[r2SCAN meta-GGA] TiPd4Zn3 (Im-3m) (remark: the magnetic order is undecided): net magnetization = 0.13 μ_B/atom
[HSE06 hybrid DFT] Mg5InAl9Te20 (I-4): computed minimum direct energy gap = 2.35 eV, computed Eg (with SOC) = 2.09 eV